First-principles data

Compound	Symmetry	Functional	Result
Pd2CuBi	P4/mmm	r²SCAN	electrons per atom (filled shells, Bi 6p) 3.0; band centre from the Fermi level (filled shells, Bi 6p) -3.91 eV
monoclinic Ag$_{2}$Mo$_{3}$O$_{12}$Se	P2$_{1}$/c	r²SCAN	electrons per atom (filled shells, O 2p) 4.7; band centre from the valence band top (filled shells, O 2p) -3.76 eV
tetragonal ZnYGe$_{2}$	I4/mmm	r²SCAN	electrons per atom (filled shells, Y 4d) 2.3; band centre from the Fermi level (filled shells, Y 4d) -2.69 eV; electrons per atom (filled shells, Zn 3d) 9.9; band centre from the Fermi level (filled shells, Zn 3d) -7.76 eV; electrons per atom (filled shells, Ge 4s) 1.5; band centre from the Fermi level (filled shells, Ge 4s) -8.36 eV
monoclinic InEuGe$_{2}$O$_{7}$	C2	r²SCAN	electrons per atom (filled shells, Eu 5d) 1.1; band centre from the valence band top (filled shells, Eu 5d) -2.76 eV; electrons per atom (filled shells, Eu 4f) 6.2; band centre from the valence band top (filled shells, Eu 4f) -0.84 eV; electrons per atom (filled shells, In 5s) 0.5; band centre from the valence band top (filled shells, In 5s) -5.14 eV
Ca2SnBi	P4/mmm	r2SCAN+rVV10	electrons per atom (filled shells, Sn 5s) 1.8; band centre from the Fermi level (filled shells, Sn 5s) -7.15 eV; electrons per atom (filled shells, Sn 5p) 3.5; band centre from the Fermi level (filled shells, Sn 5p) -1.98 eV; electrons per atom (filled shells, Bi 6s) 1.9; band centre from the Fermi level (filled shells, Bi 6s) -11.20 eV
monoclinic Pt$_{2}$Rh$_{8}$Fe	C2/m	r²SCAN	electrons per atom (filled shells, Fe 3d) 6.4; band centre from the Fermi level (filled shells, Fe 3d) -3.67 eV; electrons per atom (filled shells, Rh 4d) 8.2; band centre from the Fermi level (filled shells, Rh 4d) -2.95 eV; electrons per atom (filled shells, Pt 5d) 8.8; band centre from the Fermi level (filled shells, Pt 5d) -3.85 eV
trigonal In$_{2}$Zr$_{4}$CO	P$\bar{3}$m1	r²SCAN	electrons per atom (filled shells, C 2p) 3.2; band centre from the Fermi level (filled shells, C 2p) -3.34 eV; electrons per atom (filled shells, O 2p) 4.8; band centre from the Fermi level (filled shells, O 2p) -7.52 eV
tetragonal Hg$_{4}$TeSe$_{2}$S	I$\bar{4}$2m	r2SCAN+rVV10	electrons per atom (filled shells, Hg 5d) 10; band centre from the Fermi level (filled shells, Hg 5d) -6.78 eV; electrons per atom (filled shells, Te 5s) 1.9; band centre from the Fermi level (filled shells, Te 5s) -11.20 eV; electrons per atom (filled shells, Te 5p) 4.8; band centre from the Fermi level (filled shells, Te 5p) -2.27 eV
triclinic GeI$_{4}$O$_{12}$	P$\bar{1}$	r2SCAN+rVV10	electrons per atom (filled shells, O 2p) 4.9; band centre from the valence band top (filled shells, O 2p) -2.58 eV
orthorhombic RuMgB	Cmcm	r²SCAN	electrons per atom (filled shells, Ru 4d) 7.5; band centre from the Fermi level (filled shells, Ru 4d) -3.27 eV; electrons per atom (filled shells, B 2p) 2.6; band centre from the Fermi level (filled shells, B 2p) -4.49 eV
monoclinic NaGeI$_{3}$	P2$_{1}$/m	r2SCAN+rVV10	electrons per atom (filled shells, Ge 4s) 2.0; band centre from the valence band top (filled shells, Ge 4s) -6.34 eV; electrons per atom (filled shells, Ge 4p) 1.9; electrons per atom (filled shells, I 5p) 5.3; band centre from the valence band top (filled shells, I 5p) -1.66 eV
cubic InAuAgLa	F$\bar{4}$3m	r²SCAN	electrons per atom (filled shells, Au 5d) 9.6; band centre from the Fermi level (filled shells, Au 5d) -4.51 eV; electrons per atom (filled shells, In 5s) 1.3; band centre from the Fermi level (filled shells, In 5s) -5.44 eV; electrons per atom (filled shells, In 5p) 2.3; band centre from the Fermi level (filled shells, In 5p) -2.19 eV
triclinic Zr$_{3}$Lu$_{4}$O$_{12}$	P1	r²SCAN	electrons per atom (filled shells, O 2p) 4.9; band centre from the valence band top (filled shells, O 2p) -2.09 eV
orthorhombic Ga$_{8}$Zn$_{3}$Y$_{3}$	Immm	r²SCAN	electrons per atom (filled shells, Ga 4p) 2.4; band centre from the Fermi level (filled shells, Ga 4p) -3.83 eV
tetragonal AlFe$_{5}$Mo$_{2}$B$_{2}$	P4/mbm	r²SCAN	electrons per atom (filled shells, Mo 4d) 5.2; band centre from the Fermi level (filled shells, Mo 4d) -3.05 eV; electrons per atom (filled shells, Fe 3d) 6.9; band centre from the Fermi level (filled shells, Fe 3d) -2.30 eV; electrons per atom (filled shells, Al 3p) 2.4; band centre from the Fermi level (filled shells, Al 3p) -3.91 eV
orthorhombic Sc$_{7}$Ge$_{2}$Te$_{2}$	Imm2	r²SCAN	electrons per atom (filled shells, Te 5s) 1.7; band centre from the Fermi level (filled shells, Te 5s) -12.70 eV; electrons per atom (filled shells, Te 5p) 4.6; band centre from the Fermi level (filled shells, Te 5p) -4.44 eV
orthorhombic C$_{6}$H$_{2}$Cl$_{4}$InN$_{2}$S$_{4}$	Cmcm	r2SCAN+rVV10	electrons per atom (filled shells, N 2p) 3.5; band centre from the valence band top (filled shells, N 2p) -5.45 eV; electrons per atom (filled shells, H 1s) 0.7; band centre from the valence band top (filled shells, H 1s) -7.07 eV; electrons per atom (filled shells, S 3p) 3.3; band centre from the valence band top (filled shells, S 3p) -5.07 eV
orthorhombic Cu$_{3}$Ni	Pnma	r²SCAN	electrons per atom (filled shells, Ni 3d) 9.0; band centre from the Fermi level (filled shells, Ni 3d) -1.50 eV; electrons per atom (filled shells, Cu 3d) 9.8; band centre from the Fermi level (filled shells, Cu 3d) -3.02 eV
monoclinic Ni$_{3}$FeGe	C2/c	r²SCAN	electrons per atom (filled shells, Ge 4p) 3.3; band centre from the Fermi level (filled shells, Ge 4p) -4.94 eV
Mg3Sb2	Fdd2	r2SCAN+rVV10	electrons per atom (filled shells, Sb 5s) 1.8; band centre from the valence band top (filled shells, Sb 5s) -9.20 eV; electrons per atom (filled shells, Sb 5p) 4.9; band centre from the valence band top (filled shells, Sb 5p) -2.26 eV
hexagonal KFr$_{2}$As	P6$_{3}$/mmc	r2SCAN+rVV10	electrons per atom (filled shells, K 3p) 6.0; band centre from the valence band top (filled shells, K 3p) -14.93 eV; electrons per atom (filled shells, As 4s) 1.8; band centre from the valence band top (filled shells, As 4s) -8.42 eV; electrons per atom (filled shells, As 4p) 4.7; band centre from the valence band top (filled shells, As 4p) -0.35 eV
C11H14O4	P21	r2SCAN+rVV10	electrons per atom (filled shells, C 2p) 2.8; band centre from the valence band top (filled shells, C 2p) -4.65 eV; electrons per atom (filled shells, H 1s) 0.6; band centre from the valence band top (filled shells, H 1s) -5.49 eV; electrons per atom (filled shells, O 2p) 4.7; band centre from the valence band top (filled shells, O 2p) -3.87 eV
monoclinic Sc$_{6}$As$_{2}$P$_{3}$Se	C2/m	r²SCAN	electrons per atom (filled shells, Sc 3d) 1.8; band centre from the Fermi level (filled shells, Sc 3d) -3.09 eV; electrons per atom (filled shells, As 4s) 1.6; band centre from the Fermi level (filled shells, As 4s) -11.04 eV; electrons per atom (filled shells, As 4p) 4.1; band centre from the Fermi level (filled shells, As 4p) -2.90 eV
monoclinic Sn$_{2}$Ag$_{3}$La	C2/m	r²SCAN	electrons per atom (filled shells, La 5d) 2.2; band centre from the Fermi level (filled shells, La 5d) -2.34 eV; electrons per atom (filled shells, La 4f) 0.2; band centre from the Fermi level (filled shells, La 4f) -1.65 eV; electrons per atom (filled shells, Ag 4d) 9.8; band centre from the Fermi level (filled shells, Ag 4d) -5.01 eV
orthorhombic OsYb$_{2}$NaO$_{6}$	Pmn2$_{1}$	r²SCAN	electrons per atom (filled shells, Yb 5d) 1.1; band centre from the valence band top (filled shells, Yb 5d) -4.13 eV; electrons per atom (filled shells, Yb 4f) 13.2; band centre from the valence band top (filled shells, Yb 4f) -1.55 eV; electrons per atom (filled shells, Os 5d) 5.2; band centre from the valence band top (filled shells, Os 5d) -4.67 eV
monoclinic La$_{6}$CO$_{2}$N$_{3}$	C2/m	r²SCAN	electrons per atom (filled shells, O 2p) 4.8; band centre from the Fermi level (filled shells, O 2p) -4.42 eV; electrons per atom (filled shells, N 2p) 4.0; band centre from the Fermi level (filled shells, N 2p) -2.45 eV
rhombohedral Fe$_{17}$Sm$_{2}$H$_{3}$	R$\bar{3}$m	r²SCAN	electrons per atom (filled shells, Sm 5d) 2.5; band centre from the Fermi level (filled shells, Sm 5d) -2.51 eV; electrons per atom (filled shells, Fe 3d) 6.7; band centre from the Fermi level (filled shells, Fe 3d) -2.51 eV; electrons per atom (filled shells, H 1s) 1.2; band centre from the Fermi level (filled shells, H 1s) -6.88 eV
hexagonal ScO	P6$_{3}$/mmc	r²SCAN	electrons per atom (filled shells, Sc 3d) 1.7; band centre from the Fermi level (filled shells, Sc 3d) -3.74 eV; electrons per atom (filled shells, O 2p) 5.0; band centre from the Fermi level (filled shells, O 2p) -6.86 eV
Rb2Cd2(SO4)3	P213	r²SCAN	electrons per atom (filled shells, O 2p) 5.0; band centre from the valence band top (filled shells, O 2p) -2.63 eV
LaAuGe	P-6m2	r²SCAN	electrons per atom (filled shells, La 5d) 2.0; band centre from the Fermi level (filled shells, La 5d) -2.47 eV; electrons per atom (filled shells, La 4f) 0.2; band centre from the Fermi level (filled shells, La 4f) -1.78 eV; electrons per atom (filled shells, Au 5d) 9.5; band centre from the Fermi level (filled shells, Au 5d) -5.16 eV
tetragonal Zn$_{2}$MnRa$_{2}$As$_{2}$O$_{2}$	I4/mmm	r²SCAN	electrons per atom (filled shells, Mn 3d) 5.2; band centre from the Fermi level (filled shells, Mn 3d) -4.15 eV; electrons per atom (filled shells, Zn 3d) 10; band centre from the Fermi level (filled shells, Zn 3d) -8.18 eV; electrons per atom (filled shells, As 4s) 1.8; band centre from the Fermi level (filled shells, As 4s) -11.62 eV
tetragonal In$_{2}$BiTe$_{4}$	I4/m	r2SCAN+rVV10	electrons per atom (filled shells, In 5p) 1.7; electrons per atom (filled shells, Te 5s) 1.8; band centre from the valence band top (filled shells, Te 5s) -10.50 eV; electrons per atom (filled shells, Te 5p) 4.3; band centre from the valence band top (filled shells, Te 5p) -1.99 eV